Simulation summary

LaCuI (P-3m1) / r2SCAN+rVV10 / states at the Fermi level per eV per atom of its element (La 5d) 0.99 / states at the Fermi level per eV per atom of its element (La 4f) 0.11 / states at the Fermi level per eV per atom of its element (Cu 3d) 0.063 / states at the Fermi level per eV per atom of its element (I 5p) 0.075
Ta14Pt (P42/mnm) / r²SCAN / states at the Fermi level per eV per atom of its element (Ta 5d) 0.63 / states at the Fermi level per eV per atom of its element (Pt 5d) 0.23
CuMn3O8 (No. 166) / r2SCAN+U+rVV10 / states at the Fermi level per eV per atom of its element (Cu 3d) 0.31 / states at the Fermi level per eV per atom of its element (Mn 3d) 0.054 / states at the Fermi level per eV per atom of its element (O 2p) 0.20
Sc4AsS3 (No. 65) / r²SCAN / states at the Fermi level per eV per atom of its element (Sc 3d) 0.80 / states at the Fermi level per eV per atom of its element (As 4s) 0.003 / states at the Fermi level per eV per atom of its element (As 4p) 0.090 / states at the Fermi level per eV per atom of its element (S 3p) 0.058
CaAu3Si2 (No. 12) / r²SCAN / states at the Fermi level per eV per atom of its element (Ca 3d) 0.28 / states at the Fermi level per eV per atom of its element (Au 5d) 0.12 / states at the Fermi level per eV per atom of its element (Si 3p) 0.50
CoNi4Ga5 (No. 123) / r²SCAN / states at the Fermi level per eV per atom of its element (Co 3d) 0.57 / states at the Fermi level per eV per atom of its element (Ni 3d) 0.47 / states at the Fermi level per eV per atom of its element (Ga 4s) 0.037 / states at the Fermi level per eV per atom of its element (Ga 4p) 0.20
MoZn3 (No. 194) / r²SCAN / states at the Fermi level per eV per atom of its element (Mo 4d) 0.49 / states at the Fermi level per eV per atom of its element (Zn 3d) 0.008
Dy3Ni7B2 (P63/mmc) / r²SCAN / states at the Fermi level per eV per atom of its element (Dy 5d) 0.43 / states at the Fermi level per eV per atom of its element (Ni 3d) 0.41 / states at the Fermi level per eV per atom of its element (B 2p) 0.29
CaRuO3 (No. 62) / r²SCAN / states at the Fermi level per eV per atom of its element (Ca 3d) 0.032 / states at the Fermi level per eV per atom of its element (Ru 4d) 1.25 / states at the Fermi level per eV per atom of its element (O 2p) 0.17
Hf2Cr3Si4 (No. 14) / r²SCAN / states at the Fermi level per eV per atom of its element (Hf 5d) 0.34 / states at the Fermi level per eV per atom of its element (Cr 3d) 0.55 / states at the Fermi level per eV per atom of its element (Si 3p) 0.077
Mg2NbCo5B2 (No. 127) / r²SCAN / states at the Fermi level per eV per atom of its element (Nb 4d) 0.20 / states at the Fermi level per eV per atom of its element (Co 3d) 0.39 / states at the Fermi level per eV per atom of its element (B 2p) 0.18
YIrZn (No. 62) / r²SCAN / states at the Fermi level per eV per atom of its element (Y 4d) 0.56 / states at the Fermi level per eV per atom of its element (Ir 5d) 0.32 / states at the Fermi level per eV per atom of its element (Zn 3d) 0.010
ZrCu5 (No. 216) / r²SCAN / states at the Fermi level per eV per atom of its element (Zr 4d) 1.16 / states at the Fermi level per eV per atom of its element (Cu 3d) 0.15
Yb2V2O7 (No. 227) / r2SCAN+U / states at the Fermi level per eV per atom of its element (Yb 5d) 0.018 / states at the Fermi level per eV per atom of its element (Yb 4f) 1.59 / states at the Fermi level per eV per atom of its element (V 3d) 0.84 / states at the Fermi level per eV per atom of its element (O 2p) 0.14
Sc6SnBi2Te3 (No. 12) / r2SCAN+rVV10 / states at the Fermi level per eV per atom of its element (Sc 3d) 0.65 / states at the Fermi level per eV per atom of its element (Sn 5s) 0.003 / states at the Fermi level per eV per atom of its element (Sn 5p) 0.083 / states at the Fermi level per eV per atom of its element (Bi 6s) 0.003 / states at the Fermi level per eV per atom of its element (Bi 6p) 0.076 / states at the Fermi level per eV per atom of its element (Te 5s) 0.003
Sr2FeIr2 (No. 71) / r²SCAN / states at the Fermi level per eV per atom of its element (Sr 4d) 0.22 / states at the Fermi level per eV per atom of its element (Fe 3d) 0.43 / states at the Fermi level per eV per atom of its element (Ir 5d) 0.49
ZrMnZn11 (No. 12) / r²SCAN / states at the Fermi level per eV per atom of its element (Zr 4d) 0.91 / states at the Fermi level per eV per atom of its element (Mn 3d) 0.54 / states at the Fermi level per eV per atom of its element (Zn 3d) 0.006
Ca2Au6In (P-3m1) / r²SCAN / states at the Fermi level per eV per atom of its element (Ca 3d) 0.26 / states at the Fermi level per eV per atom of its element (Au 5d) 0.061 / states at the Fermi level per eV per atom of its element (In 5s) 0.095 / states at the Fermi level per eV per atom of its element (In 5p) 0.37
EuCoOSe (No. 186) / r²SCAN / states at the Fermi level per eV per atom of its element (Eu 5d) 0.034 / states at the Fermi level per eV per atom of its element (Eu 4f) 1.18 / states at the Fermi level per eV per atom of its element (Co 3d) 0.11 / states at the Fermi level per eV per atom of its element (O 2p) 0.024 / states at the Fermi level per eV per atom of its element (Se 4p) 0.014
Ru2ZrIn (No. 225) / r²SCAN / states at the Fermi level per eV per atom of its element (Ru 4d) 1.27 / states at the Fermi level per eV per atom of its element (Zr 4d) 0.50 / states at the Fermi level per eV per atom of its element (In 5s) 0.16 / states at the Fermi level per eV per atom of its element (In 5p) 0.46
Zr3Cr8Al (P1) / r²SCAN / states at the Fermi level per eV per atom of its element (Zr 4d) 0.77 / states at the Fermi level per eV per atom of its element (Cr 3d) 0.56 / states at the Fermi level per eV per atom of its element (Al 3p) 0.27
Y6PtTe5 (No. 12) / r2SCAN+rVV10 / states at the Fermi level per eV per atom of its element (Y 4d) 0.35 / states at the Fermi level per eV per atom of its element (Pt 5d) 0.069 / states at the Fermi level per eV per atom of its element (Te 5s) 0.002 / states at the Fermi level per eV per atom of its element (Te 5p) 0.044
YMg4Ag (No. 51) / r²SCAN / states at the Fermi level per eV per atom of its element (Y 4d) 1.36 / states at the Fermi level per eV per atom of its element (Ag 4d) 0.025
Ni2GaSe2S (Cc) / r²SCAN / states at the Fermi level per eV per atom of its element (Ni 3d) 0.21 / states at the Fermi level per eV per atom of its element (Ga 4s) 0.004 / states at the Fermi level per eV per atom of its element (Ga 4p) 0.011 / states at the Fermi level per eV per atom of its element (Se 4p) 0.023 / states at the Fermi level per eV per atom of its element (S 3p) 0.050
Cs3Ag2PdBr9 (No. 164) / r2SCAN+rVV10 / states at the Fermi level per eV per atom of its element (Ag 4d) 0.30 / states at the Fermi level per eV per atom of its element (Pd 4d) 0.50 / states at the Fermi level per eV per atom of its element (Br 4p) 0.25
Ba2AgN (No. 63) / r2SCAN+rVV10 / states at the Fermi level per eV per atom of its element (Ba 5d) 0.051 / states at the Fermi level per eV per atom of its element (Ag 4d) 0.002 / states at the Fermi level per eV per atom of its element (N 2p) 0.038
Ru2NbGe (No. 139) / r²SCAN / states at the Fermi level per eV per atom of its element (Ru 4d) 0.46 / states at the Fermi level per eV per atom of its element (Nb 4d) 0.44 / states at the Fermi level per eV per atom of its element (Ge 4s) 0.026 / states at the Fermi level per eV per atom of its element (Ge 4p) 0.14
Ca2ZrNbN4 (No. 10) / r²SCAN / states at the Fermi level per eV per atom of its element (Ca 3d) 0.14 / states at the Fermi level per eV per atom of its element (Zr 4d) 0.24 / states at the Fermi level per eV per atom of its element (Nb 4d) 0.79 / states at the Fermi level per eV per atom of its element (N 2p) 0.098
LiTi3Se6 (No. 164) / r2SCAN+rVV10 / states at the Fermi level per eV per atom of its element (Ti 3d) 1.22 / states at the Fermi level per eV per atom of its element (Se 4p) 0.10
YbBO2(OH) (No. 14) / r²SCAN / states at the Fermi level per eV per atom of its element (Yb 5d) 0.002 / states at the Fermi level per eV per atom of its element (Yb 4f) 0.56 / states at the Fermi level per eV per atom of its element (H 1s) 0.00 / states at the Fermi level per eV per atom of its element (B 2p) 0.001 / states at the Fermi level per eV per atom of its element (O 2p) 0.002
Ti13Se24 (P-1) / r²SCAN / states at the Fermi level per eV per atom of its element (Ti 3d) 0.96 / states at the Fermi level per eV per atom of its element (Se 4p) 0.089
SrSc2Ni3 (P4/mmm) / r²SCAN / states at the Fermi level per eV per atom of its element (Sr 4d) 0.64 / states at the Fermi level per eV per atom of its element (Sc 3d) 0.61 / states at the Fermi level per eV per atom of its element (Ni 3d) 0.39